First-principles data

* zinc-blende GeSi [F-43m], Rh on Si's site: DD-RSH-CAM (remark: unreliable, as a larger cell changes the relaxation energy greatly) structural relaxation energy after a defect of charge +1 captures an electron 0.16 eV
* sphalerite (ZnS), S-on-Zn antisite defect, net spin 0 μB at charge 0 and 1 μB at charge -1: DFT-HSE06 (remark: such values missed their lab check) ΔE_rel at q = 0, initial geometry q = -1 0.96 eV, ΔE_rel at q = -1, initial geometry q = 0 1.24 eV
* zircon (ZrSiO₄), substitutional La on the Zr site, net spin 1 μB at charge 0 and 0 μB at charge -1: DFT-HSE06 (remark: depends on the cell's size; from an extrapolated curve; such values missed their lab check) ΔE_rel at q = -1, initial geometry q = 0 1.65 eV, Huang-Rhys parameter for charge state -1, from the relaxed geometry of charge state 0 42
* bixbyite In₂O₃, complex of a H interstitial defect and substitutional Zn on the In site, on the In site with 6 O neighbours at a mean 2.19 Å, net spin 1 μB at charge +1 and 0 μB at charge 0, in a metastable form at charge 0: DFT-r2SCAN (remark: from an extrapolated curve; such values missed their lab check) ΔE_rel at q = +1, initial geometry q = 0 0.42 eV, Huang-Rhys parameter for charge state +1, from the relaxed geometry of charge state 0 9.5
* rutile SnO₂, substitutional C on the O site, net spin 0 μB at charge +4 and 1 μB at charge +3, in a metastable form at charge +3: DFT-HSE06 (remark: it has rearranged away from the named sites; one charge is never the lowest (negative U); the same atoms are lower as another defect; an unsure charge correction; from an extrapolated curve; such values missed their lab check) ΔE_rel at q = +3, initial geometry q = +4 0.74 eV, Huang-Rhys parameter for charge state +3, from the relaxed geometry of charge state +4 28
* InGaZnO₄ [#10], complex of interstitial O and substitutional Al on the Zn site, with its cations ordered, net spin 1 μB at charge 0 and 0 μB at charge -1: DFT-r2SCAN (remark: one charge is never the lowest (negative U); such values missed their lab check) ΔE_rel at q = 0, initial geometry q = -1 0.92 eV, Huang-Rhys parameter for charge state 0, from the relaxed geometry of charge state -1 33, energy of the effective phonon mode at charge 0, 1D configuration coordinate for the 0/-1 transition 23 meV, ΔE_rel at q = -1, initial geometry q = 0 1.40 eV, Huang-Rhys parameter for charge state -1, from the relaxed geometry of charge state 0 51, energy of the effective phonon mode at charge -1, 1D configuration coordinate for the 0/-1 transition 24 meV
* MgO [#225], substitutional Os on the Mg site, net spin 0 μB at charge 0 and 1 μB at charge -1: DD-r²SCAN (remark: such values missed their lab check) ΔE_rel at q = 0, initial geometry q = -1 1.94 eV, Huang-Rhys parameter for charge state 0, from the relaxed geometry of charge state -1 31, energy of the effective phonon mode at charge 0, 1D configuration coordinate for the 0/-1 transition 57 meV, energy of the effective phonon mode at charge -1, 1D configuration coordinate for the 0/-1 transition 55 meV, FWHM at 0 K of the luminescence from hole capture by a centre of charge -1 0.78 eV
* α-GaN, complex of a missing Ga atom and substitutional Mg on the Ga site, net spin 2 μB at charge -2 and 1 μB at charge -3: DD-r²SCAN (remark: the pair isn't bound at some charges; such values missed their lab check) ΔE_rel at q = -2, initial geometry q = -3 0.61 eV, Huang-Rhys parameter for charge state -2, from the relaxed geometry of charge state -3 14, energy of the effective phonon mode at charge -2, 1D configuration coordinate for the -2/-3 transition 36 meV, ΔE_rel at q = -3, initial geometry q = -2 0.67 eV, Huang-Rhys parameter for charge state -3, from the relaxed geometry of charge state -2 15, energy of the effective phonon mode at charge -3, 1D configuration coordinate for the -2/-3 transition 39 meV
* 4H-SiC, complex of substitutional Cl on the C site and a C-on-Si antisite defect, on the hexagonal site of C and the quasi-cubic site of Si, net spin 1 μB at charge +2 and 0 μB at charge +1, in a metastable form at charge +2: DFT-HSE06 (remark: such values missed their lab check) ΔE_rel at q = +2, initial geometry q = +1 0.67 eV, Huang-Rhys parameter for charge state +2, from the relaxed geometry of charge state +1 10, energy of the effective phonon mode at charge +2, 1D configuration coordinate for the +2/+1 transition 61 meV, ΔE_rel at q = +1, initial geometry q = +2 0.41 eV, Huang-Rhys parameter for charge state +1, from the relaxed geometry of charge state +2 6.8, energy of the effective phonon mode at charge +1, 1D configuration coordinate for the +2/+1 transition 54 meV
* α-quartz SiO2 [P3221], S on O's site next to Zr on Si's site, net spin 1 μB at charge +3 and 0 μB at charge +2, in a metastable form at charge +2: DFT-r2SCAN (remark: it has rearranged away from the named sites; an unsure charge correction; such values missed their lab check) ΔE_rel at q = +2, initial geometry q = +3 1.46 eV
* wurtzite ZnO, substitutional Se on the O site, net spin 0 μB at charge +2 and 1 μB at charge +1: DD-r²SCAN (remark: from an extrapolated curve; such values missed their lab check) ΔE_rel at q = +2, initial geometry q = +1 1.43 eV, ΔE_rel at q = +1, initial geometry q = +2 2.60 eV
* 2H-AlN, substitutional C on the Al site, net spin 0 μB at charge -1 and 1 μB at charge -2, in a metastable form at charge -1: HISS (remark: it has rearranged away from the named sites; one charge is never the lowest (negative U); from an extrapolated curve; such values missed their lab check) ΔE_rel at q = -2, initial geometry q = -1 3.08 eV
* rutile (TiO₂), substitutional Mg on the Ti site, net spin 0 μB at charge 0 and 1 μB at charge -1, in a metastable form at charge -1: DD-r²SCAN (remark: the same atoms are lower as another defect; one charge is never the lowest (negative U); depends on the cell's size; such values missed their lab check) ΔE_rel at q = 0, initial geometry q = -1 0.89 eV, Huang-Rhys parameter for charge state 0, from the relaxed geometry of charge state -1 17, energy of the effective phonon mode at charge 0, 1D configuration coordinate for the 0/-1 transition 45 meV, energy of the effective phonon mode at charge -1, 1D configuration coordinate for the 0/-1 transition 39 meV
* A-type La₂O₃, interstitial O, net spin 0 μB at charge 0 and 1 μB at charge -1, in a metastable form at charge 0: DFT-HSE06 (remark: a lower electronic state was found; one charge is never the lowest (negative U); such values missed their lab check) ΔE_rel at q = 0, initial geometry q = -1 2.82 eV
* cubic ZnSe, missing Se atom, net spin 1 μB at charge +1 and 0 μB at charge 0: DD-r²SCAN (remark: one charge is never the lowest (negative U); from an extrapolated curve; such values missed their lab check) ΔE_rel at q = +1, initial geometry q = 0 1.35 eV
* cubic Y₂O₃, substitutional N on the O site, net spin 1 μB at charge +4 and 2 μB at charge +3, in a metastable form at charge +3: DD-r²SCAN (remark: it has rearranged away from the named sites; one charge is never the lowest (negative U); such values missed their lab check) ΔE_rel at q = +4, initial geometry q = +3 1.09 eV, Huang-Rhys parameter for charge state +4, from the relaxed geometry of charge state +3 31, energy of the effective phonon mode at charge +4, 1D configuration coordinate for the +4/+3 transition 29 meV, ΔE_rel at q = +3, initial geometry q = +4 1.12 eV, Huang-Rhys parameter for charge state +3, from the relaxed geometry of charge state +4 31, energy of the effective phonon mode at charge +3, 1D configuration coordinate for the +4/+3 transition 31 meV